formula & system & functional & remark & sum of the two in-plane components of the infrared intensity per cell [km/mol] \\
\hline
H-terminated Si(100)-(2×1) (one H per dimer atom) & band of the symmetric C-H stretch of CH3 bonded to C (6 modes per cell) at the reacting site after the step Si-H* + Hf(NEt2)4 → Si-Hf(NEt2)3* + HNEt2, 1.2 nm² cell & GGA-PBEsol & not checked against measurements; the product may have lower forms; rough, from few k-points & 120 \\